Calculated properties

We ran r2SCAN+rVV10 on the reaction Ge2H6(g) → Ge2H5* + H* (dissociative adsorption) at the two atoms of one dimer (bare Si and bare Si) on Cl-terminated Si(001)-2×1 (except at the reaction site) (in-plane supercell area of 2.36 nm²) and found that its length of the new Ge-Si bond in the product is 2.40 Å and its length of the new H-Si bond in the product is 1.49 Å. We ran r2SCAN+rVV10 on the reaction GeH4 → GeH3* + H* on Cl-terminated Si₀.₅Ge₀.₅(100)-(2×1) (one Cl per dimer atom) (A = 1.22 nm² per cell) (remark: one random arrangement of the alloy) and found that its length of the new Ge-Si bond in the product is 2.40 Å and its length of the new H-Ge bond in the product is 1.56 Å.